{"compound": "an extra He atom in amorphous Ta4N5", "system": "in one cell, at the highest saddle of the easiest endless path, with nearby atoms Ta 1.88, N 2.10, Ta 2.11, Ta 2.28 Å away", "method": "r²SCAN", "remark": "a learned potential made the glass", "imaginary local-mode frequency of He with the host fixed, lowest of three [1/cm]": 346, "second-highest of the three vibrational frequencies of He in the frozen host [1/cm]": 616, "highest of the three He vibrational frequencies with host atoms fixed [1/cm]": 986}